Pt₃Ni(110) [No. 47], 4.4 Å thin film
functional: PET-OMat-S (machine-learned potential)
surface energy σ: 1.61 J/m²

Ti₂In(11-20) [No. 194], 4.7 Å thin film
functional: DFT-LDA
remark: doubtful: it includes the strain energy of another functional's geometry
surface energy σ: 1.74 J/m²

RhPt₈Pd₂(100) [No. 12], 20.3 Å thin film
functional: WC
remark: doubtful: it includes the strain energy of another functional's geometry
surface energy σ: 2.26 J/m²

SrGaN(100) [No. 129], 9.4 Å thin film
functional: DFT (PBEsol)
surface energy σ: 1.02 J/m²

InGa2AlO6 [C2/c], (001) surface, 10.4 Å film
functional: hybrid DFT (HSE06)
surface energy σ: 1.38 J/m²

ScPdP(001) [No. 62], 14.9 Å thin film
functional: DFT-LDA
remark: doubtful: it includes the strain energy of another functional's geometry
surface energy σ: 2.22 J/m²

Fe₆Ge₂P(10-10) [No. 189], 10.9 Å thin film
functional: MACE-MPA-0 (machine-learned potential)
surface energy σ: 1.59 J/m²

Ti₄Nb₃(110) [No. 139], 9.2 Å thin film
functional: r2SCAN+D3(BJ)
surface energy σ: 2.45 J/m²

Ta₂NbP₃(10-10) [No. 155], 9.9 Å thin film
functional: hybrid DFT (HSE06)
remark: doubtful: it includes the strain energy of another functional's geometry
surface energy σ: 2.79 J/m²

CdHg2ZnS4 [I-42m], (100) surface, 11.5 Å film
functional: hybrid DFT (HSE06)
surface energy σ: 0.66 J/m²

RbIO₃(110) [No. 31], 10.9 Å thin film
functional: rSCAN
remark: doubtful: it includes the strain energy of another functional's geometry
surface energy σ: 0.27 J/m²

UMn₄P₂(001) [No. 136], 3.6 Å thin film
functional: DFT (r2SCAN)
remark: doubtful: it includes the strain energy of another functional's geometry
surface energy σ: 2.05 J/m²

ZnGaAsS(11-20) [No. 160], 13.7 Å thin film
functional: SG4
remark: doubtful: it includes the strain energy of another functional's geometry
surface energy σ: 0.52 J/m²

La5Ir2Zn5 [C2/m], (100) surface, 11.5 Å film
functional: r2SCAN+D3(BJ)-ATM
surface energy σ: 1.10 J/m²

Y₄AlSe₂(110) [No. 63], 7.6 Å thin film
functional: MACE-MPA-0 (machine-learned potential)
surface energy σ: 0.97 J/m²

Mn3Ge [P63/mmc], (0001) surface, 6.2 Å film
functional: MACE-MPA-0 (machine-learned potential)
surface energy σ: 1.58 J/m²

HfTiNb₂Ge₂(100) [No. 107], 3.8 Å thin film
functional: DFT (PBEsol)
surface energy σ: 2.30 J/m²

Ir₅Rh₄(010) [No. 71], 8.1 Å thin film
functional: N12
remark: doubtful: it includes the strain energy of another functional's geometry
surface energy σ: 3.06 J/m²

ZrNi₂Sn(11-20) [No. 194], 10.6 Å thin film
functional: GAM
remark: doubtful: it includes the strain energy of another functional's geometry
surface energy σ: 1.78 J/m²

Rb₂VCl₃F(100) [No. 71], 10.5 Å thin film
functional: hybrid DFT (HSE06)
remark: not the ground state
surface energy σ: 0.29 J/m²

MgZn5O6 [C2/m], (100) surface, 6.4 Å film
functional: hybrid DFT (HSE06)
surface energy σ: 0.70 J/m²

SrPd₄Si₂(001) [No. 136], 7.5 Å thin film
functional: DFT-LDA
remark: doubtful: it includes the strain energy of another functional's geometry
surface energy σ: 1.72 J/m²

Cr₂RhN(11-20) [No. 160], 4.0 Å thin film
functional: DFT (r2SCAN)
surface energy σ: 2.61 J/m²

orthorhombic MnCoGe(010), 7.4 Å thin film
functional: DFT (PBEsol)
surface energy σ: 2.18 J/m²

VNi5 [C2/m], (110) surface, 6.3 Å film
functional: MEAM (force field)
surface energy σ: 2.18 J/m²

Au₄CuGa₂(110) [No. 55], 10.9 Å thin film
functional: DFT (r2SCAN)
surface energy σ: 0.80 J/m²

Ni₆GeTe₂(100) [No. 107], 7.4 Å thin film
functional: optPBE-vdW
remark: doubtful: it includes the strain energy of another functional's geometry
surface energy σ: 1.06 J/m²

LiCdBO3 [P-1], (110) surface, 13.1 Å film
functional: SevenNet-0 (machine-learned potential)
surface energy σ: 0.76 J/m²

ScPd₇As₂(100) [No. 139], 6.0 Å thin film
functional: HISS
remark: doubtful: it includes the strain energy of another functional's geometry
surface energy σ: 1.19 J/m²

MgPd₅Ag₄(101) [No. 123], 9.3 Å thin film
functional: HISS
remark: doubtful: it includes the strain energy of another functional's geometry
surface energy σ: 1.28 J/m²

LaScPd₂(110) [No. 123], 7.2 Å thin film
functional: DFT (PBEsol)
surface energy σ: 1.01 J/m²

LaYBi(100) [No. 129], 11.5 Å thin film
functional: HISS
remark: doubtful: it includes the strain energy of another functional's geometry
surface energy σ: 0.96 J/m²